crystal; space group; case; method; remark; result
Bi4Ge3O12; I-43d; Ag substituting for Ge, 1 in 6; r²SCAN; -; "average nearest-neighbor distance at the 4-coordinate dopant site 2.010 Å; volumetric strain based on volume per atom -1.413 %"
HgGe2S2; R-3m; (11-20) surface, 5.4 Å film; PET-OMAD-S (machine-learned potential); -; surface energy σ 0.33 J m-2
Cd2Rb2SSe2; C2/m; -; HSE; -; shortest interatomic distance 2.485 Å
Zn3In; Cmcm; (010) surface, 12.6 Å film; v2-sregTM; -; work function 4.18 eV
AlAs3Ga3N; Pmm2; neutral antisite gallium on the aluminum sublattice, relative to the pure elements, supercell of 32 atoms; SevenNet-0+D3(BJ) (machine-learned potential); -; E_f 0.93 eV
Br2LiRb; P4/nmm; selenium atom occupying a bromine lattice site (6-fold site), 1 in every 16 substituted; r2SCAN+D3(BJ); doubtful: it includes the strain energy of another functional's geometry; ΔE_sub 3.26 eV
GeSbScTe4; Cm; neutral copper in an interstitial position, relative to the pure elements, supercell of 42 atoms; vdW-DF-cx; doubtful: it includes the strain energy of another functional's geometry; E_f 0.16 eV
Mg2Sc2Ag3; R-3m; (0001) surface, 14.2 Å film; GGA-PBEsol; -; surface energy σ 0.83 J m-2
(1 0 0)-oriented CFeLaN surface; P4/nmm; 7.2 Å thick film; PET-OMat-S (machine-learned potential); -; surface energy σ 1.47 J m-2
Mo2Ta2W3; C2/m; neutral nitrogen in an interstitial position, 28-site supercell; r²SCAN; -; average DOS within approximately ±0.4 eV of the Fermi level 0.485 states/eV per atom
Ca2GeSnTe4; P2/m; neutral vacancy on the calcium sublattice (site 2 of 2), 32-site supercell; HSE12; -; computed width of the largest electronic gap close to EF 1.494 eV
LaZnC; C2/m; -; r2SCAN+SOC; -; average DOS within approximately ±0.4 eV of the Fermi level 0.662 states/eV per atom
AgAu2BaGa; I-4m2; neutral vacancy on the gold sublattice, relative to the pure elements, supercell of 25 atoms; HSE; doubtful: it includes the strain energy of another functional's geometry; E_f 0.52 eV
B2CSe; I-42d; -; GGA-PBEsol; -; median photon energy of the optical transitions 6.366 eV
Se3Zr; P2_1/m; iridium atom occupying a selenium lattice site (site 3 of 3), 1 in every 24 substituted; HSE06+D3(BJ); -; ΔE_sub 4.27 eV
(1 0 0)-oriented AlCsTe2 surface; I4/mcm; 9.0 Å thick film; r²SCAN; -; ionisation energy 5.49 eV